compound & space group & system & functional & remark & result \\
\hline
CdHg2SeO6 & P-1 & - & HSEsol & - & calculated band-gap energy 2.60 eV \\
HfZr2Se3S3 & Cm & - & SevenNet-l3i5 (machine-learned potential) & doubtful: it includes the strain energy of another functional's geometry & ΔH$_f$ -1.42 eV atom⁻¹ \\
tin manganese telluride Sn$_2$MnTe$_4$ & C2/m & - & DFT (PBEsol) & - & DOS within ~0.2 eV of E$_F$ 0.415 states/eV per atom; electron spin polarization in an energy window around E$_F$ 25.21 %; Voigt–Reuss–Hill shear modulus 11.03 GPa; E$_{Hill}$ 30.11 GPa; maximum spin magnetic moment on a single atom 3.639 μ_B; ν$_{VRH}$ 0.365 \\
intermetallic Ti$_2$TaW$_2$Mo$_4$ & C2/m & - & MACE-MPA-0 (machine-learned potential) & - & atomic volume 16.2 Å³ per atom \\
Cs3Ag2Cl3I2 & I4/mmm & - & HSE06 hybrid DFT & - & mass density 3.830 g/cm³; mean NN distance 3.015 angstrom; lattice parameter along the a axis 5.528 angstrom; length of lattice vector c 27.66 angstrom; mean bond length at the I site for 4-fold coordination 2.963 angstrom \\
Li4Ba2AsP3 & Amm2 & - & DFT-LDA & - & ΔH$_f$ -0.93 eV atom⁻¹ \\
Ga$_6$P$_4$AsSb & Pm & Sb$_{P}$[0] (site 1 of 4), 24-site supercell, all Δμ = 0 relative to the elemental phases & PET-MAD-S 1.6+D3(BJ) (machine-learned potential) & - & E$_{form}$ 1.00 eV \\
intermetallic Zr$_5$Ru & P4/mmm & Vac$_{Zr}$[0] (site 2 of 3), 24-atom supercell, Zr-rich conditions & r²SCAN-L & doubtful: it includes the strain energy of another functional's geometry & E$_{form}$ 3.03 eV \\
copper selenate & P-1 & F$_{O}$ (site 2 of 4), on 1 of 24 sublattice sites & r²SCAN-L & - & total spin magnetic moment of the cell 5 μ_B; maximum spin magnetic moment on a single atom 0.641 μ_B \\
intermetallic V$_5$RuGa$_2$ & P-4m2 & - & r2SCAN meta-GGA & - & lattice parameter along the a axis 4.711 angstrom; length of lattice vector c 4.794 angstrom \\
Cu3SbTe4 & I-42m & neutral Cu vacancy (site 1 of 2), 40-atom cell & OFR2 & - & DOS within ~0.4 eV of E$_F$ 0.412 states/eV per atom \\
RbGdTe4 & P4/nbm & (100) surface, 6.8 Å film & DFT (PBEsol) & - & surface energy σ 0.42 J m-2 \\